MoO3-II [P21/m] by r²SCAN+rVV10 -> computed bandgap 2.33 eV; vs observed: MoO3 (α): band gap = 3.0 eV (approximate, reported values vary from 2.7 to 3.2 eV)
Sr15HgCo8Nb8O48 [I-4, No. 82] by r²SCAN+U -> average volume per atom 11.7 Å³/atom